First-principles data

## NiAuAg$_{6}$In$_{4}$ (#8)
r2SCAN meta-GGA results
mean nearest-neighbour (NN) distance of nickel for a coordination number of 12: 2.905 angstrom
mean nearest-neighbour (NN) distance of gold for a coordination number of 12: 2.987 angstrom